Within r2SCAN, NiSi₂ in Fm3̄m (fluorite structure, uniaxial tension along [100], all other stress components relaxed) (remark: past the first instability in r2SCAN) is found to have a length of the most stretched Si–Si bond at 55% tensile strain of 4.172 Å, a length of the most stretched Si–Si bond at 57.5% tensile strain of 4.240 Å, a length of the most stretched Si–Si bond at 60% tensile strain of 4.307 Å, a length of the most stretched Si–Si bond at 62.5% tensile strain of 4.374 Å, a length of the most stretched Si–Si bond at 65% tensile strain of 4.442 Å and a length of the most stretched Si–Si bond at 67.5% tensile strain of 4.509 Å.

Within r2SCAN, TiSi2 in Cmcm (C49 structure, axes a < c < b, in tension along [001], other stresses relaxed) is found to have a length of the most stretched Si–Si bond at 0% tensile strain of 2.507 Å, a length of the most stretched Si–Si bond at 1% tensile strain of 2.516 Å, a length of the most stretched Si–Si bond at 2.5% tensile strain of 2.530 Å, a length of the most stretched Si–Si bond at 5% tensile strain of 2.556 Å, a length of the most stretched Si–Si bond at 7.5% tensile strain of 2.581 Å and a length of the most stretched Si–Si bond at 10% tensile strain of 2.606 Å.